According to HSE06 hybrid DFT, Ca₂Ir₄InSi₃ [No. 115] (remark: without LO-TO splitting) has a top optical phonon of 466 cm-1.

According to r²SCAN+D3(BJ), C₂F₆Hg₂O₆S₂ [No. 2] (at 1.5 GPa) (remark: without LO-TO splitting) has a top optical phonon of 1267 cm-1.

At the MACE-MPA-0 (machine-learned potential) level, TaRh6Al5 [Cmmm] (remark: without LO-TO splitting) shows a top optical phonon of 332 cm-1.

At the SevenNet-l3i5 (machine-learned potential) level, Mg₄SSeTe₂ [No. 115] (remark: without LO-TO splitting) shows a top optical phonon of 300 cm-1.

According to DFT (PBEsol), Pb4CdS5 [I4] (remark: without LO-TO splitting) has a top optical phonon of 227 cm-1.

At the HSE06 hybrid DFT level, InAlPSb [P21/m] (remark: without LO-TO splitting) shows a top optical phonon of 403 cm-1.

At the HSE06 hybrid DFT level, Mn₂N (dimanganese nitride) [No. 162] (remark: doubtful; without LO-TO splitting) shows a top optical phonon of 484 cm-1.

According to MACE-MPA-0 (machine-learned potential), Zr₄AsSe₅ [No. 12] (remark: without LO-TO splitting) has a top optical phonon of 230 cm-1.

At the MACE-MPA-0 (machine-learned potential) level, La12AlSn3 [P4/mmm] (remark: without LO-TO splitting) shows a top optical phonon of 146 cm-1.

According to DFT (PBEsol), Cr₆AlP [No. 200] (remark: without LO-TO splitting) has a top optical phonon of 440 cm-1.

At the r2SCAN meta-GGA level, Lu₃NbO₇ [No. 63] (on the lattice of La3NbO7) (remark: without LO-TO splitting) shows a top optical phonon of 847 cm-1.

According to PET-OMAD-S (machine-learned potential), Mg₂ZnHg₉S₆Te₆ [No. 8] (remark: without LO-TO splitting) has a top optical phonon of 349 cm-1.

According to PET-OMat-S (machine-learned potential), CuZrP₂ [No. 129] (remark: without LO-TO splitting) has a top optical phonon of 351 cm-1.

According to PET-OMat-S (machine-learned potential), NaPb2Fe2N3 [C2/c] (remark: without LO-TO splitting) has a top optical phonon of 858 cm-1.

At the CHGNet 0.3.0 (machine-learned potential) level, MgZnMo2O8 [P2] (remark: without LO-TO splitting) shows a top optical phonon of 789 cm-1.

According to HSE06 hybrid DFT, ZrPdGe [No. 186] (remark: without LO-TO splitting) has a top optical phonon of 233 cm-1.

At the DFT (PBEsol) level, Al₈Ge [No. 139] (remark: without LO-TO splitting) shows a top optical phonon of 285 cm-1.

At the PET-MAD-S 1.6 (machine-learned potential) level, Hg₂Zn₃Te₅ [No. 160] (remark: without LO-TO splitting) shows a top optical phonon of 193 cm-1.

According to PET-OMat-S (machine-learned potential), Pt₂NiTi₃ [No. 160] (remark: without LO-TO splitting) has a top optical phonon of 286 cm-1.

At the PET-OMat-S (machine-learned potential) level, Zr₄HfVN₆ [No. 12] (remark: without LO-TO splitting) shows a top optical phonon of 717 cm-1.

At the MACE-MPA-0 (machine-learned potential) level, Ge₂SnTiO₆ [No. 225] (remark: without LO-TO splitting) shows a top optical phonon of 845 cm-1.

At the PET-MAD-S 1.6 (machine-learned potential) level, Rb₂CaMgSb₂ [No. 115] (remark: without LO-TO splitting) shows a top optical phonon of 222 cm-1.

According to SevenNet-l3i5 (machine-learned potential), BaSrMgGa₂P₄ [No. 8] (remark: without LO-TO splitting) has a top optical phonon of 311 cm-1.

At the SevenNet-0 (machine-learned potential) level, ReRu₂Sb [No. 139] (remark: without LO-TO splitting) shows a top optical phonon of 117 cm-1.

At the DFT-LDA level, Sr₂RhAl [No. 160] (remark: without LO-TO splitting) shows a top optical phonon of 344 cm-1.

According to SOGGA11, W₂CrMn [No. 225] (remark: without LO-TO splitting) has a top optical phonon of 271 cm-1.

According to HSE06 hybrid DFT, IrRh₇ [No. 225] (remark: without LO-TO splitting) has a top optical phonon of 244 cm-1.

According to DFT (PBEsol), Hf₄CoNi₃Si₄ [No. 25] (remark: without LO-TO splitting) has a top optical phonon of 382 cm-1.

At the MACE-MPA-0 (machine-learned potential) level, PbZn6Te7 [R3m] (remark: without LO-TO splitting) shows a top optical phonon of 177 cm-1.

According to PET-OMat-S (machine-learned potential), NaCuFeTeSe [No. 156] (remark: without LO-TO splitting) has a top optical phonon of 225 cm-1.

According to DFT (PBEsol), NiPd₄In [No. 65] (remark: without LO-TO splitting) has a top optical phonon of 222 cm-1.

At the DFT (PBEsol) level, In4AlAs4Sb [Imm2] (remark: without LO-TO splitting) shows a top optical phonon of 327 cm-1.